DFT results

Formula & Symmetry & System & Method & Remark & Computed E_gap [eV] & experiment \\
\hline
Y(NO3)3 (yttrium trinitrate) & P21/c, no. 14 & - & GW (G0W0@HSE06) & - & 7.90 & - \\
Zn4O3S & I-42m, no. 121 & - & HSE06 & - & 2.35 & - \\
Li2SnGeS4 & I-42m, no. 121 & - & HSE06 & - & 2.41 & - \\
ZrWO4 & P-1, no. 2 & - & r2SCAN & - & 0.77 & - \\
ErCrTeO6 & P-31c, no. 163 & - & HSE06 & 4f levels left out & 4.58 & - \\
Suzuki-type Li6MgBr8 & Fm-3m & - & r2SCAN+rVV10 & - & 5.54 & - \\
Mg2SnSiN4 & I-42m, no. 121 & - & HSE06 & - & 2.67 & - \\
Ge3Te4 & R-3m, no. 166 & - & rev-vdW-DF2 & - & 0.00 & - \\
SrLa2Al2O7 & Cmmm & - & G0W0 with spin-orbit coupling & - & 5.54 & - \\
Li5Mn6O12 & P1 & - & HSE06 & - & 2.83 & - \\
Ba3Al2O5F2 & I4/mmm, no. 139 & - & HSE06 & - & 4.79 & - \\
Sc4C3 & I-43d, no. 220 & - & HSE06 & - & 0.97 & - \\
Ag2MgGeO4 & I-4, no. 82 & - & r2SCAN & - & 0.82 & - \\
CsK(OH)2 & I4/mcm, no. 140 & - & HSE06 & - & 5.40 & - \\
Ga2GeSe & I-42d, no. 122 & - & HSE06 & - & 1.05 & - \\
BeAl2SiN4 & I-42m, no. 121 & - & HSE06 & - & 4.69 & - \\
BaTeS3 & Pnma & - & HSE06 & - & 2.68 & - \\
K5AgI4 & I4/m, no. 87 & - & HSE06 & - & 3.14 & - \\
Ca4NiZn3 & Pmm2, no. 25 & - & r2SCAN & - & 0.00 & - \\
Cu6Hg3As4S12 & R3 & - & HSE06 & - & 1.30 & - \\
Ca2Ta2O7 (calcium pyrotantalate) & Fd-3m, no. 227 & - & GW (G0W0@HSE06) & - & 4.94 & - \\
Sb2TeBr & R-3m, no. 166 & - & HSE06 & without spin-orbit coupling & 0.28 & - \\
Li2ZrN2 & P-3m1 & start: r²SCAN & GW (G0W0@r2SCAN) & - & 2.93 & - \\
rock-salt strontium monosulfide & - & - & HSE06 & - & 3.44 & band gap = 4.1 eV (298 K) \\
NaCuO2 & C2/m & - & GW (G0W0@HSE06) & - & 3.23 & - \\
half-Heusler ZrRhBi & - & - & QSGW & - & 1.24 & - \\
ZrTiC & Imma, no. 74 & - & r2SCAN & - & 0.00 & - \\
SrCaCl2F2 & P4/nmm & - & HSE06 & - & 6.95 & - \\
Ti4GaC2 & Cmcm, no. 63 & - & r2SCAN & - & 0.00 & - \\
Ba2SeO5 & I4mm, no. 107 & - & evGW0 & - & 5.02 & - \\
L21 Ni2ZnGe & - & - & r2SCAN+rVV10 & - & 0.00 & - \\
Hg3BeS4 & I-42m, no. 121 & - & r2SCAN+rVV10 & - & 0.79 & - \\